DFT results

crystal & symmetry & system & method & remark & result \\
\hline
m-zirconium dioxide & - & Nb$_{Zr}$ & r2SCAN meta-GGA & - & distance from the Nb atom to its nearest neighbour, O (charge 0) 2.01 Å; displacement of the Nb atom from the lattice site (charge 0) 0.03 Å; distance from the Nb atom to its nearest neighbour, O (charge -1) 2.10 Å; displacement of the Nb atom from the lattice site (charge -1) 0.06 Å \\
the gas-phase reaction TiF4 + H2O → TiF3(OH) + HF & - & - & ωB97M-V//PBE0-D3(BJ) & not checked against measurements; the saddle lies below the separated products; the barrier from the reactants' complex may be much higher & activation enthalpy at 298 K (one step, from separated reactants) 33.7 kJ/mol; Gibbs energy of activation at 298 K and 1 bar (one step, from separated reactants) 73 kJ/mol; Gibbs energy of activation at 500 K and 1 bar (one step, from separated reactants) 100 kJ/mol; Gibbs energy of activation at 700 K and 1 bar (one step, from separated reactants) 127 kJ/mol \\
added Ag atom in a-Na$_2$Si$_2$O$_5$ & - & charge state -1, E$_F$ at midgap, averaged over the lowest-energy site of each cell & r2SCAN meta-GGA & not checked against measurements; a learned potential made the glass & solution energy (against bulk Ag) 3.67 eV; solution energy (against a free Ag atom) 0.80 eV \\
Mo(CH$_2$CHCHCH$_2$) on the (110) surface of molybdenum & - & - & r2SCAN+rVV10//rev-vdW-DF2 & the same calculation in rev-vdW-DF2 missed its lab check & formation energy (against Mo(s), CH4(g) and H2(g)) 3.22 eV \\
amorphous SiO$_2$ with 4.1 OH/nm² & - & reaction O-[C4H12NSi]* + MoF6 → O-MoF5* + [C4H12NSi]F at a full inhibitor layer of bis(dimethylamino)dimethylsilane (bound by SiMe2(NMe2)2 + H* → SiC4H12N* + C2H7N; 2.1 per nm²), 1.45 nm² surface unit cell, gas-phase pressure of 10 Pa & transition-state theory on rev-vdW-DF2//r2SCAN+rVV10 & not checked against measurements; one patch of a glass that a learned potential made; the slab has a lower form; with estimated vibrations & log10 of the rate constant of the reaction from the adsorbed state in s⁻¹ (400 °C) -5.0 \\
RuAl (ruthenium aluminide) & Pm-3m, no. 221 & surface step running in the [010] direction on the (100) facet with aluminum termination, unreconstructed, monatomic height & r2SCAN+rVV10 on rescaled PBEsol geometries & not checked against measurements; not resolved from the numerical error & step-step repulsion coefficient A (in an energy per length of A/w² for terraces of width w) 234 meV Å \\
nonpolar orthorhombic Pbcn polymorph of Hf$_{0.5}$Zr$_{0.5}$O$_2$ at an Ti cation fraction of 12.5% & - & unstressed, disorder represented by a single Hf$_{14}$Zr$_{14}$Ti$_4$O$_{64}$ quasirandom cell & DFT (PBEsol) & not checked against measurements & shortest edge of the pseudocubic cell 4.903 Å; middle edge of the pseudocubic cell 5.153 Å; longest edge of the pseudocubic cell 5.651 Å \\
wurtzite AlN with 41.7% Sc on the cation sublattice, the Sc atoms filling neighboring basal planes in turn & - & σ = 0, Al$_{28}$Sc$_{20}$N$_{48}$ supercell & r2SCAN+rVV10 & - & static permittivity perpendicular to c (at fixed strain) 10.05; static permittivity along c (at fixed strain) 11.42 \\
the gas-phase dissociative electron attachment e⁻ + TaCl3(NMe2) → TaCl2(NMe2)⁻ + Cl & - & - & B2GP-PLYP-D3(BJ)//ωB97X-D3(BJ) & not checked against measurements; a ground state's spin is unsure & thermochemical threshold energy at 0 K 3.78 eV \\
ion-pair production in the gas phase (e + InBr$_3$(CO) → CO⁺ + InBr$_3$⁻ + e) & - & - & PBE0-D3(BJ)//ωB97X-D3(BJ) & not checked against measurements & thermochemical threshold energy at 0 K 11.84 eV \\
amorphous Al2O3 with 7.2 OH per nm² & - & reaction [C4H10O3P]* + Mo(CO)6 → [C4H10O3P]Mo(CO)5* + CO at a full inhibitor layer of butylphosphonic acid (bound by BuPO3H2 + OH* → PC4H10O3* + H2O; 5.4 per nm²), 1.11 nm² cell & rev-vdW-DF2//r2SCAN+rVV10 & not checked against measurements; one patch of a glass that a learned potential made; the reference layer relaxed to a lower form; the slab has a lower form & reaction energy (from the separated reactants to the separated products) 1.58 eV \\
amorphous-phase Si$_3$N$_4$ & - & one Ar atom, passing through a ring of 7 Si and 7 N at one periodic cell's bottleneck, centred 1.15 Å from the nearest atom of the undisturbed structure, closest contact 2.51 Å between Ar of the gas and N of the glass & r2SCAN+rVV10 & not checked against measurements; a learned potential made the glass; bonds of the glass change; a lower path may be missing & barrier to permeation (highest point of the easiest path through the glass, relative to the free gas) 7.23 eV; barrier to diffusion (highest point of the easiest path through the glass, relative to the lowest site) 6.11 eV; zero-point correction to the barrier to permeation 0.04 eV \\